According to HSE06, interstitial H near the nitrided SiO₂/4H-SiC(112̄0) interface (1.4 Å into the amorphous SiO2 from interface 1, bonded to 1 N at charge +1, bonded to 1 Si at charge -1) (remark: one site in one model; a metastable level; the H stays a proton, with its electrons on the stack's own atoms; this method missed its lab check) has a thermodynamic charge-state transition energy (0/-1) measured from the valence band top of 4H-SiC of 1.75 eV, a (0/-1) level below EC of 4H-SiC of 1.38 eV, a thermodynamic transition level ε(0/-1) relative to the valence band maximum of amorphous SiO₂ of 4.29 eV and a trap depth below the conduction band of amorphous SiO₂, 0/-1 transition of 3.18 eV.